First-principles data

Within PBEsol, CdSbScS4 in I-4, no. 82 is found to have a volume of 27 Å³/atom.